Calculated properties

[rev-vdW-DF2//r2SCAN+rVV10] hydroxylated rutile SnO₂(110) with 4.7 terminal and 4.7 bridging OH groups per nm², reaction O-H* + InCl3 → O-InCl2* + HCl (first ligand exchange), slab model with a 1.29 nm² lateral cell (remark: not checked against measurements; other bonds change too; sensitive to the slab's thickness): reaction energy from separated reactants to separated products = -0.26 eV, reaction energy excluding product desorption (separated reactants to adsorbed products) = -0.48 eV, E_des (product) = 0.23 eV
[r2SCAN+rVV10] Rh(111) with 4.0 Cl/nm² on the terrace, etch step *RhCl2 + *Cl → RhCl3(g) (the Rh is an adatom, and takes Cl from the terrace), periodic surface cell, 0.99 nm² in area (remark: not checked against measurements; r2SCAN+rVV10's magnetism here may be an artefact; the open-shell product is less sure): ΔE_rxn including desorption of the products = 5.16 eV, reaction energy of the product desorption step = 4.91 eV
[r2SCAN+rVV10] bare Ru(0001), reaction [C5H6O2]H* + RuCp2 → [C5H6O2]Ru(C5H5)* + CpH (RuCp2 = bis(cyclopentadienyl)ruthenium) at a full inhibitor layer of acetylacetone (enol) (bound by Hacac → C5H7O2* + ½ H2; 2.5 per nm²), less one molecule per cell,, 1.57 nm² cell (remark: not checked against measurements): reaction energy from the separated reactants to the separated products = -0.05 eV
[rev-vdW-DF2//r2SCAN+rVV10] Cu(111) (clean surface), reaction RuO4 → RuO4* (between the inhibitors) at a full inhibitor layer of butanoic acid (bound by nPrCOOH → C4H7O2* + ½ H2; 6.1 per nm²), less one molecule per cell,, 1.48 nm² of surface per supercell (remark: not checked against measurements; the inhibitors move aside, over an unknown barrier): ΔE, separated reactants → adsorbed products = -1.99 eV
[optB88-vdW//rev-vdW-DF2] the reaction AlH(CH3)2* → AlH(CH3)* + CH3* on Al/Ir-terminated IrAl(110) (remark: this method puts whole depositions too far uphill; a bond is so stretched that an adsorbate may be little more than its pieces): reaction energy at infinite separation of the adsorbed species = -0.26 eV
[rev-vdW-DF2//r2SCAN+rVV10] silicon (100)-(2×1) with a single fluorine on each dimer atom, etch step (*Si)SiF3 + F2(g) → *SiF + SiF4(g) (F2 breaking the last Si-Si back bond; once the site has reacted with 2 F2), periodic surface cell, 1.18 nm² in area (remark: not checked against measurements): reaction energy from the separated reactants to the separated products = -7.49 eV
[HSE06-D3(BJ)//r2SCAN+rVV10] Si0.5Ge0.5(100)-(2×1), with one F on each dimer atom, etch step (*Ge)(*GeF)(*Si)SiF + F(g) → (*Ge)(*Si)SiF2 + *GeF• (F• breaking the Si-Ge dimer bond, from the Si side), at a site where one Si atom starts bonded to F at 1.59, Si at 2.36, Ge at 2.39, Ge at 2.47 Å, 1.22 nm² cell (remark: not checked against measurements; one random arrangement of the alloy): reaction energy from the separated reactants to the product = -4.27 eV
[RPBE//r2SCAN+rVV10] β-Si₃N₄(0001) with 6.0 surface NH₂ and 6.0 surface NH species per square nanometre, reaction N-H* + B2H6 → N-B2H5* + H2 (first ligand exchange), slab model with a 1.50 nm² lateral cell (remark: not checked against measurements; other bonds change too): reaction energy from separated reactants to separated products = -0.30 eV, reaction energy excluding product desorption (separated reactants to adsorbed products) = -0.29 eV, E_des (product) = -0.01 eV
[optB88-vdW//rev-vdW-DF2] reaction TiCpN* → Ti(Cp)* + N* on N/Ti-terminated TiN(100) (remark: this method puts whole depositions too far uphill): reaction energy at infinite separation of the adsorbed species = 2.82 eV
[optB88-vdW//rev-vdW-DF2] the reaction MoCl5* + Al* → MoCl4* + AlCl* on Mo(110) (remark: this method puts whole depositions too far uphill): reaction energy at infinite separation of the adsorbed species = -1.11 eV
[RPBE//rev-vdW-DF2] the reaction WOF4* + H* → WOF3* + HF* on W(110) (remark: this method puts whole depositions too far uphill): reaction energy at infinite separation of the adsorbed species = 0.65 eV
[r2SCAN+rVV10] hydrogenated amorphous silicon carbonitride (SiCN:H) with 39% H (modelled as Si36N22C28H54), reaction Si-CH3 + CH3OH → Si-OCH3 + CH4 of one molecule with one Si-CH3 bond, at one 1.86 Å bond picked for a low transition state, with the attacked Si bonded to 2 N and 2 C, and the leaving C to 3 H and 1 Si at angles of 110°, 111° and 112° to the bond (remark: this method missed its lab check on reaction energies; the glass is a bond-switching model): reaction energy ΔE (from the isolated molecule and bare glass, byproduct released as gas, negative if favorable) = -1.34 eV
[r2SCAN+rVV10] Si₂₂C₂₂O₃₃H₆₆ supercell representing low-k OSG (SiCOH) with one terminal methyl per Si, reaction Si-CH3 + H2O → Si-OH + CH4 of one molecule with one Si-CH3 bond, arithmetic mean across 3 typical bonds (remark: this method missed its lab check on reaction energies; the glass is a bond-switching model): reaction energy ΔE (from the isolated molecule and bare glass, byproduct released as gas, negative if favorable) = -1.20 eV
[r2SCAN+rVV10] amorphous SiO2 with 4.1 OH per nm², reaction O-H* + O-GaEt2* → (O)2GaEt* + C2H6 (later ligand exchange; following O-H* + GaEt3 → O-GaEt2* + C2H6; the grafted Ga is bonded to one O and one OH of the surface), 1.45 nm² cell (remark: not checked against measurements; one patch of a glass that a learned potential made): overall reaction energy, products separated = -0.29 eV, surface reaction energy excluding product desorption = -0.57 eV, E_des (product) = 0.28 eV
[r2SCAN+rVV10//rev-vdW-DF2] splitting of chemisorbed CH₃NC(CH₃)NCH₂ into adsorbed CH₃NC(CH₃)NCH and a hydrogen adatom on Al-terminated RuAl(100) (remark: not checked against measurements): reaction energy at infinite separation of the adsorbed species = 1.00 eV
[optB88-vdW//rev-vdW-DF2] CH₃O(ads) → CH₃(ads) + O(ads) on Al-terminated γ-TiAl(110) (remark: not checked against measurements): reaction energy at infinite separation of the adsorbed species = -1.36 eV
[r2SCAN+rVV10] amorphous hydrogenated silicon with 10 at.% hydrogen content (simulated as H₁₂Si₁₀₈), reaction Si-H + HF → Si-F + H2 of one molecule with one Si-H bond, minimum encountered when sampling such bonds (remark: this method missed its lab check on reaction energies; a learned potential made the glass; some cells of the glass have a lower form): reaction energy ΔE (from the isolated molecule and bare glass, byproduct released as gas, negative if favorable) = -1.16 eV
[RPBE//r2SCAN+rVV10] hydroxylated alpha-Al₂O₃ (0001) surface with 15.3 bridging OH groups per square nanometre, reaction O-SiMe3* + Al2Me6 → O-Al2Me5* + SiMe4 (inhibitor's displacement; following O-H* + SiMe3(NMe2) → O-SiMe3* + HNMe2; the grafted Si is bonded to one O of the surface), slab model with a 1.37 nm² lateral cell (remark: not checked against measurements; other bonds change too): reaction energy from separated reactants to separated products = -0.70 eV, reaction energy excluding product desorption (separated reactants to adsorbed products) = -0.44 eV, E_des (product) = -0.26 eV
[rev-vdW-DF2] splitting of chemisorbed C₂H₅ into adsorbed C₂H₄ and a hydrogen adatom on Si-terminated C54-type TiSi₂(111) (remark: not checked against measurements): reaction energy at infinite separation of the adsorbed species = 0.37 eV
[RPBE//r2SCAN+rVV10] otherwise H-terminated 4H-SiC(0001) with bilayer steps, reaction BH3(g) → BH2* + H* (dissociative adsorption; BH2 goes to the C atom and H to the Si atom) at an atom of a step's edge and the lower terrace's nearest (bare C and bare Si), slab model with a 2.62 nm² lateral cell (remark: not checked against measurements): reaction energy relative to the separated reactants = -3.21 eV
[RPBE//rev-vdW-DF2] reaction Ru(C6H6)* → Ru(cyclo[CCHCHCHCHCH])* + H* on Ru/Si-terminated CsCl-type RuSi(110) (remark: this method puts whole depositions too far uphill): reaction energy at infinite separation of the adsorbed species = 1.68 eV
[RPBE//rev-vdW-DF2] surface reaction N₂H₄* + Cl* ⟶ NH₂NH* + HCl* on the Ir(111) slab (remark: not checked against measurements): reaction energy at infinite separation of the adsorbed species = 0.72 eV
[RPBE//rev-vdW-DF2] reaction Pt(Cp)* → Pt* + (Cp)* on Si-terminated PtSi(011) (axes b < a < c) (remark: this method puts whole depositions too far uphill): reaction energy at infinite separation of the adsorbed species = 0.38 eV
[RPBE//rev-vdW-DF2] the reaction SiClOCH(CH2N(CH3)2)(CH3)* → dmap* + SiCl* on Ni/Si-terminated NiSi(111), dmap: 1-dimethylamino-2-propoxide (remark: not checked against measurements): reaction energy at infinite separation of the adsorbed species = -0.61 eV
[rev-vdW-DF2] CH₃O(ads) → CH₃(ads) + O(ads) on CoSi(100) with mixed Co/Si termination (remark: not checked against measurements): reaction energy at infinite separation of the adsorbed species = -0.41 eV
[RPBE//rev-vdW-DF2] dissociation of adsorbed Si₂H₆ into 2 adsorbed SiH₃ on Si-terminated TiSi(210) (b < c < a setting) (remark: not checked against measurements; an adsorbate has partly split): reaction energy at infinite separation of the adsorbed species = -0.02 eV
[RPBE//rev-vdW-DF2] the reaction SiFI* → SiI* + F* on Si-terminated hexagonal MoSi2(10-11) (remark: not checked against measurements; the surface itself rearranges): reaction energy at infinite separation of the adsorbed species = -0.26 eV
[rev-vdW-DF2] reaction Pt(MeCp)(CH3)3* + O* → Pt(MeCp)(CH2)(CH3)2* + OH* on Pt(111) (remark: this method puts whole depositions too far uphill): reaction energy at infinite separation of the adsorbed species = -1.49 eV
[HSE06-D3(BJ)//r2SCAN+rVV10] amorphous HfO2 with 6.7 OH per nm², reaction O-H* + O-Hf(C5H5)(NMe2)2* → (O)2Hf(C5H5)(NMe2)* + HNMe2 (later ligand exchange; following O-H* + HfCp(NMe2)3 → O-Hf(C5H5)(NMe2)2* + HNMe2; the grafted Hf is bonded to one O and one OH of the surface), 1.19 nm² cell (remark: not checked against measurements; one patch of a glass that a learned potential made): overall reaction energy, products separated = -0.52 eV, surface reaction energy excluding product desorption = -0.19 eV
[rev-vdW-DF2] Al(CH₃)₂Br(ads) → Al(CH₃)₂(ads) + Br(ads) on Al₃Sc(111) with mixed Al/Sc termination (remark: this method puts whole depositions too far uphill): reaction energy at infinite separation of the adsorbed species = -0.26 eV
[optB88-vdW//rev-vdW-DF2] CH₂NH(a) → CH₂(a) + NH(a) at the Si-terminated Mo₃Si(110) surface (remark: not checked against measurements): reaction energy at infinite separation of the adsorbed species = -0.24 eV
[r2SCAN+rVV10//rev-vdW-DF2] splitting of chemisorbed CHCHCHCHCH into adsorbed CHCHCHCCH and a hydrogen adatom on Si-terminated TaSi₂(101̄2) (remark: not checked against measurements): reaction energy at infinite separation of the adsorbed species = -0.12 eV